Q: What does DFT-r2SCAN give for a Ga atom (bonded to 4 O; to 5 O without the defect; 2.87 Å from the defect) at interstitial H (charge -1; as a hydroxyl; nearest metals Ga at 2.3 Å, Ga at 2.5 Å, Ga at 2.6 Å, Ga at 2.7 Å and Ga at 2.9 Å) in amorphous In-Ga-O with In:Ga = 1:5 (remark: such values missed their lab check; a learned potential made the glass; metals trap two of the electrons, and in HSE06 such forms are almost never as stable as charge +1; includes a lasting rearrangement of the glass; the sign means little, as η is near 1)?
A: The nuclear quadrupole coupling constant C_Q of ⁷¹Ga is 9.6 MHz and the electric-field-gradient (EFG) asymmetry η is 0.97.

Task: estimate the r2SCAN+rVV10 result for the band of the Ru-O stretch of O bonded to two Ir and Ru (one mode per cell) at the reacting site after the step RuCp2 → Ru(C5H5)* + C5H5* on Ir(111) covered by a quarter monolayer of fcc-hollow O in a (2×2) structure (supercell cross-section 1.0 nm²) (remark: such values missed their lab check in r2SCAN+rVV10; the product may have lower forms).
Answer: wave number (harmonic) 508 cm^-1 and harmonic band position after H → D exchange 500 cm^-1

Task: estimate the DFT-HSE06 result for Pt on Ga's site in wurtzite GaN (space group P63mc) (charge -1, spin 1, about C3v symmetry, nucleus: Ga with 4 N at 1.90 to 1.96 Å, 3.03 Å from the atom with the most spin, mean of 3 alike) (remark: the isotropic part lacks core polarization).
Answer: smallest-magnitude principal value of the ⁶⁹Ga hyperfine tensor 17.3 MHz, ⁶⁹Ga principal hyperfine coupling constant (second largest in magnitude) 17.9 MHz and largest-magnitude principal value of the ⁶⁹Ga hyperfine tensor 23.1 MHz

Q: What does DFT-HSE06 give for N on O's site in alpha-Ga2O3 (space group R-3c) (charge +5, N relaxed off the site, like an interstitial beside a vacancy) (remark: its small supercell probably lowers the symmetry)?
A: The N–O distance for the 2 nearest O atoms among the neighbors of N and of its initial site is 1.26 angstrom, the N–O bond-stretching force constant k (2 closest O among the neighbours of N and of its original site) is 43.5 eV/Å², the N–Ga distance for the 2 nearest Ga atoms among the neighbors of N and of its initial site is 2.87 angstrom, the N–Ga bond-stretching force constant k (2 closest Ga among the neighbours of N and of its original site) is 0.4 eV/Å², the N–Ga distance (3rd to 4th nearest Ga among the neighbors of N and of its initial site) is 3.22 angstrom and the stretching constant k(N–Ga) for the 3rd–4th nearest Ga among atoms neighboring N or its starting site is 0.6 eV/Å².

Q: What does RPBE give for Nb at the Rh(111)/α-Al2O3(0001) coincidence interface with Al-terminated α-Al2O3 (1 solute per 0.75 nm², 3:1 surface unit cell match, twist angle 30°, Al2O3 strain -2.2% and -2.2%) (remark: the same calculation in r2SCAN missed its lab check; an idealized interface, with no sites tried inside the Al2O3; the cell's two interfaces act on each other across the thin layer; a lower structure may exist)?
A: The change in Griffith work of interfacial separation per solute atom (Rice-Wang, negative if embrittling), solute on the rhodium fracture surface is -0.08 eV.

Q: What does r2SCAN+rVV10 give for a cluster of 4 Cu atoms on the 2×1-reconstructed Si(100) surface with one Cl adsorbed on each dimer atom (most stable structure located, not reacted with the substrate) (remark: this method missed its lab check; an atom lies within the surface; includes the cost of raising sunken adatoms to the surface; rests on an intact structure that is metastable against reacting with the surface)?
A: The island binding energy per atom with respect to well-separated adatoms (> 0 if bound) is 0.48 eV and the ΔE for detaching one adatom to infinite separation on the surface is 0.68 eV.

Q: What does PBEsol ΔSCF on r2SCAN+rVV10 geometries give for a C atom (bonded to O and 2 C, and to Mo of the surface; C-O 1.42 Å, C-C 1.47 to 1.51 Å, C-surface Mo 2.36 Å; one of 2 alike) of intact adsorbed Ru(acac)3 on pristine molybdenum (110) substrate (surface coverage 0.65 nm⁻²) (remark: its lab check passed, but had no case like this; partly dissociated, with a bond stretched by over 18%; at best metastable, as a reacted form is lower)?
A: The EB(C 1s) (EF = 0, calibrated to one experimental line) is 285.62 eV.

Task: estimate the r2SCAN ΔSCF result for Sr on Hf's site next to a vacancy of O in monoclinic HfO2 (space group P21/c) (charge 0, on the O site with 3 Hf at 2.04 to 2.14 Å, atom: Hf with 6 O at 2.02 to 2.15 Å, 2.3 Å from the defect) (remark: such values missed their lab check, which had only other elements; the frozen core may make Hf's shifts 10 to 20% too large).
Answer: Hf 4f core-level binding energy shift from the defect-free crystal 0.29 eV, initial-state component of the hafnium 4f XPS chemical shift, referenced to the defect-free host 0.28 eV and core-hole screening component of the hafnium 4f XPS chemical shift vs. the defect-free crystal 0.01 eV

Task: estimate the DFT-HSE06 result for an N dangling bond + H, backed by two Si, near the interface of Si3N4 on polar GaN faces (1.8 Å into amorphous Si3N4 from interface 2 (N face, (000-1), of GaN)) (remark: one site in one model; shallow levels aren't counted; a lower structure may be missing; a form with H as a separate proton is probably lower).
Answer: sole stable charge state within the GaN band gap 0.00 e

Q: What does LAK with a full core hole on r2SCAN geometries give for a hydroxyl's O at interstitial H (charge +1) in a-InGaZnO (In:Ga:Zn = 5:1:6) (remark: such values missed their lab check; a learned potential made the glass; some sites aren't minima in HSE06; some sites include a lasting rearrangement of the glass)?
A: The normalized first moment of the O K-edge absorption spectrum over 528–548 eV (1 eV broadening, calibrated to the measured ZnO peak, 7-site average for O bound to 3 In) is 539.25 eV, the mean O K-edge absorption centroid energy of the 8 O atoms bonded to 1 In and 2 Zn (window 528–548 eV, broadening 1 eV, energy scale calibrated to the measured peak of ZnO) is 539.30 eV, the ΔE_onset at the O K absorption edge (same atom, with defect minus without), mean over 30 sites is 1.95 eV, the O K-edge XANES onset shift vs. the same atom without the defect (min of 30 sites) is 1.01 eV, the edge-onset shift ΔE in the O K-edge absorption spectrum versus the same atom in the defect-free host, highest of 30 sites is 2.55 eV and the site-to-site variation in the shift of the oxygen K-edge onset (1σ, 30 sites) is 0.34 eV.

Task: estimate the DFT-r2SCAN result for Re_i diffusion in zirconium diboride (space group P6/mmm, No. 191) (remark: not checked against measurements; may not be converged with the cell's size).
Answer: highest saddle-point energy along the Re diffusion path relative to bulk Re 13.73 eV

Q: What does rev-vdW-DF2 give for an ordered monolayer of the phosphonic acid C4H11O3P (R-PO(OH)2 → RPO3H* + ½ H2, R = butyl) on bare θ-TaN(0001), ending in Ta (coverage 3.36 molecules nm⁻², 1 per surface cell) (remark: this kind of calculation missed its lab check; such changes were mostly too negative; a packing that reacted further is lower, so the layer may not last)?
A: The work function change upon coating is -2.94 eV.

Task: estimate the ωB97X-D3(BJ) result for the gas-phase oxidative addition NbCp(CO)3 + CH3OH → NbH(CH3O)Cp(CO)3.
Answer: O···H distance for the cleaved bond in the product 2.46 angstrom, O–H Mayer bond order in the product (broken bond) 0.00, length of the newly formed Nb–O bond in the product 2.01 angstrom, Mayer bond order between the newly bonded Nb and O atoms in the product 0.77, length of the newly formed Nb–H bond in the product 1.79 angstrom and Mayer bond order between the newly bonded Nb and H atoms in the product 0.91

Q: What does DD-PBE0 on HSE06 geometries give for Sn on Y's site in cubic Y2O3 (space group Ia-3) (charge 0, spin 1/2, on the Y site with 6 O at a mean 2.28 Å, about S6 symmetry, nucleus: Y with 6 O at 2.25 to 2.33 Å, 4.0 Å from the atom with the most spin, mean of 6 alike) (remark: this charge is never the stable one)?
A: The N↑ − N↓ in the atom's Voronoi cell is 0.004 electrons.

Task: estimate the LAK on r2SCAN geometries result for an O atom (bonded to 1 In, 1 Ga and 1 Zn; 3.87 Å from the defect) at interstitial H (charge -1; as a hydroxyl; nearest metals Ga at 2.4 Å, Ga at 2.7 Å, In at 2.8 Å, In at 3.0 Å and Ga at 3.1 Å) in amorphous In-Ga-Zn oxide (In:Ga:Zn = 1:4:1) (remark: such values missed their lab check; a learned potential made the glass; metals trap two of the electrons, and in HSE06 such forms are almost never as stable as charge +1).
Answer: ¹⁷O QCC (C_Q) 5.05 MHz

Q: What does DFT-r2SCAN give for polar Pca2₁ HfO2 containing Gd on 6.25% of cation sites together with compensating O-site vacancies on 1.56% of O sites (film orientation (001), 0% biaxial strain, single quasi-random Hf30Gd2O63 supercell, lowest unconstrained path located for switching 32 formula units) (remark: not checked against measurements; the path passes a structure below both polar states)?
A: The energy barrier for polarization reversal is 33.4 meV per formula unit.

Q: What does rev-vdW-DF2 give for an ordered monolayer of the carboxylic acid C9H18O2 (R-COOH → RCOO* + ½ H2, R = octyl) on pristine (0001) facet of Re (coverage 4.36 molecules nm⁻², 2 per surface cell)?
A: The gauche defect count of the molecular tails is 0 per cell, the avg. no. of bonds to substrate is 2 per molecule and the avg. bond length, adsorbate O to substrate Re is 2.14 angstrom.

Q: What does PBEsol on r2SCAN+rVV10 geometries give for a free-standing Hf0.5Zr0.5O2 slab (parent phase: polar orthorhombic Pca21, orientation: (001), cation layers: 6) (polar axis c, Hf and Zr in alternating planes, 1×2 cell, with 2 OH⁻ on the positive face and 2 H⁺ on the negative face, doped with 1 Ba for Hf and 1 O vacancy per 53 Å² cell, dopants in the outermost cation layer at the positive face) (remark: the same calculation in r2SCAN+rVV10 missed its lab check; includes a lasting rearrangement of the host; includes a rearrangement of a face with the dopants in the middle)?
A: The ΔE(Ba, middle → segregated site), negative if favorable is -2.049 eV per Ba.

Q: What does HSE06-D3(BJ)//r2SCAN+rVV10 with a ωB97M-V cluster correction give for the etch step (*N)2(*NH)Si(OH) + HF(g) + H2O(g) → (*N)2SiF(OH)···*NH2 + H2O(g) (HF adding across the Si-N back bond (to *NH), with H2O as the proton's relay) on (0001) face of beta-Si3N4 carrying 6.0 NH2 and 6.0 NH groups per square nanometer (supercell cross-section 1.50 nm²) (remark: not checked against measurements; a proton is already shared or passed in the adsorbed state)?
A: The energy change on co-adsorbing the two unreacted molecules (negative means bound) is -1.12 eV.

Q: What does r2SCAN molecular dynamics give for the C recoil in silicon carbide (space group F-43m, No. 216) (E_PKA = 35.7 eV, one run, T = 0 K, 184 atoms, CN = 4 (Si), initial velocity along [-0.2 -1 -0.57], 29° off the PKA→bonded neighbor vector, impact parameter b = 0.9 Å to Si 1.6 Å ahead)?
A: The distance between the recoiling atom and its original site 24.54 fs into the recoil is 2.32 angstrom, the distance between the recoiling atom and its original site 36.86 fs into the recoil is 2.45 angstrom, the distance between the recoiling atom and its original site 56.19 fs into the recoil is 2.59 angstrom, the distance between the recoiling atom and its original site 80.79 fs into the recoil is 2.50 angstrom, the distance between the recoiling atom and its original site 121.63 fs into the recoil is 1.87 angstrom and the distance between the recoiling atom and its original site 181.05 fs into the recoil is 2.04 angstrom.

Task: estimate the DFT-r2SCAN result for an α-In2Se3-type monolayer of AlInSe3 (Se-Al-Se-In-Se from the bottom) (the polar form is the one with its fourfold metal below, in a form with the polarity reversed, on its own relaxed lattice) (remark: not checked against measurements).
Answer: energy relative to the polar phase 177.87 meV per 5-atom cell

Task: estimate the DFT-PBEsol result for the band of the bend of OH bonded to Si (mixed with the motion of the slab's own bonds; Si-O stretch of OH bonded to Si; one mode per cell) at the reacting site before the step O-H* + SiMe3(OEt) → O-SiMe3* + EtOH on amorphous SiO2 with 4.1 OH per nm² (1.5 nm² cell) (remark: such values missed their lab check in r2SCAN+rVV10; one small patch, and a learned potential made the glass; less sure, as it couples to atoms that were held).
Answer: wave number (harmonic) 852 cm^-1

Q: What does rev-vdW-DF2 give for Si-terminated Mo3Si(110) with 14.8 Si per nm² preadsorbed plus adsorbed atomic O (cell cross-section 1.35 nm^2) (remark: the surface itself rearranges; the layer has a lower arrangement that the search missed)?
A: The net Bader charge of the adsorbate is -1.62 e, the change in work function due to adsorption is 0.02 eV and the highest adsorbate normal-mode frequency (harmonic approximation) is 664 cm^-1.

Q: What does PBEsol on r2SCAN geometries give for an extra Sb atom in amorphous Ru46W28N26 (relaxed from the largest voids, mean over sites) (remark: the same calculation in r2SCAN missed its lab check; a learned potential made the glass; an estimate, as the glass settled further at some sites; single hops understate the barrier to diffusion)?
A: The saddle-point energy of the lowest-barrier hop relative to bulk Sb is 2.32 eV.

Q: What does DFT-r2SCAN give for Ti on Ni's site in amorphous Ni50Ta50 (mean over sites) (remark: this method missed its lab check; a learned potential made the glass; some hops end in hardly any well; only 1 site gave a value; sites were chosen for an easy hop of the host's atom)?
A: The vacancy-hop activation energy relative to Ni self-diffusion (migration barrier difference minus binding energy) is 0.61 eV.

Q: What does DFT-r2SCAN give for interstitial O atom in the vicinity of the a-HfO2/a-InGa3Zn2O8 interface (depth 3.1 Å in amorphous HfO2 measured from interface 1, bonds to 1 Hf and 2 O in the +2 charge state and to 4 Hf in the -2 state, Fermi energy at the VBM of a-InGa3Zn2O8, referenced to molecular O2) (remark: one site in one model; includes a wider rearrangement of the stack; the defect moves or rebonds away from this site; not converged with the cell's size; its depth differs with its charge; not checked against measurements)?
A: The formation energy for a defect charge of -2 is 3.02 eV.

Task: estimate the PBEsol + Landauer transport result for W at the Σ17 (410) symmetric tilt grain boundary about [001] in fcc Cu (replacing Cu, 1.26 solute atoms per nm²) (remark: the same calculation in r2SCAN missed its lab check on pure metals' clean boundaries; may not be converged).
Answer: additional specific resistance due to the solute 0.283 fΩ m², RA 0.411 fΩ m², mean probability of electron backscattering at the interface 31.9 % and area-normalised Landauer conductance, G/A 0.7757 ×10¹⁵ S/m²

Task: estimate the ωB97M-V/C-PCM//B3LYP-D4 result for Ge-O bond breaking by HF2⁻(aq) in GeO2 modeled as a Ge(OH)3-OGe(OH)3 cluster (3 additional explicit water molecules, 1 M etchant, associative mechanism) (remark: this method missed its lab check).
Answer: Gibbs free energy barrier at 25 °C (largest rise from the reactants or any preceding minimum) 24.4 kJ mol⁻¹ and per-bond log10 TST rate (rate in s⁻¹) for 1 M etchant at T = 25 °C 8.5

Task: estimate the r2SCAN with half a core hole result for an O atom (of a hydroxyl; neighbours Ga at 1.87 Å (which has 5 O), Ga at 1.98 Å (5 O); H at 0.980 Å; 0.98 Å from the defect) at interstitial H (charge +1; as a hydroxyl; nearest metals Ga at 2.4 Å, Zn at 2.5 Å, Ga at 2.6 Å, Ga at 3.0 Å and Ga at 3.1 Å) in amorphous Ga-Zn-O with Ga:Zn = 2:1 (convolved with a 1 eV broadening function, energies calibrated on the observed peak of ZnO) (remark: such values missed their lab check; a learned potential made the glass).
Answer: oxygen K-edge photoabsorption onset (defined by σ reaching 0.25 Mb) 534.19 eV, center of mass of the O K-edge XAS spectrum between 528 and 548 eV 540.87 eV, location of the 1st of 3 maxima in the O K-edge absorption cross-section 536.0 eV, absorption peak position E_peak at the O K edge (peak 2 of 3) 541.0 eV and O K-edge XANES peak position (peak 3 of 3) 545.3 eV

Q: What does r2SCAN molecular dynamics give for one impact of a neutral 25 eV Ar atom on bare Ge(100), with buckled dimers (p(2×2)) (incident along the normal, on a line that passes 1.00 Å from Ge 1.6 Å below the top and 1.57 Å from Ge 3.0 Å below the top, slab at 0 K) (remark: not checked against measurements; one trajectory, not a mean)?
A: The final translational energy E_f of scattered Ar is 2.50 eV, the scattered Ar energy normalized to its incident energy is 10.0 %, the final polar angle of the scattered Ar atom relative to the surface normal is 24 ° and the lab-frame scattering angle of reflected Ar w.r.t. its incident direction is 156 °.

Task: estimate the rev-vdW-DF2 result for H2* on tmm-precovered Ru(10-15) (3.0 tmm/nm²) (1.35 nm² cell, tmm: trimethylenemethane) (remark: the search may have missed a lower arrangement of the layer).
Answer: net Bader charge of the adsorbate -0.07 e, change in work function due to adsorption 0.02 eV and highest adsorbate normal-mode frequency (harmonic approximation) 2190 cm^-1

Q: What does HSE06 ΔSCF on r2SCAN+rVV10 geometries give for a surface O atom (bonded to 2 H and Al; donating an H bond to Cl, donating an H bond to O; level with the adsorbate-free surface's top heavy atom) beside intact adsorbed AlCl3 on AlN(10-10) fully covered with Al-OH and N-H groups (one OH per top Al, one H per top N) (surface coverage 1.08 nm⁻²) (remark: its lab check passed, but had no case like this; the surface is metastable, as it has a lower form; a bond of the surface opens)?
A: The O 1s binding energy (referenced to the vacuum level of the adsorbate-free surface, calibrated to one measured line) is 538.78 eV.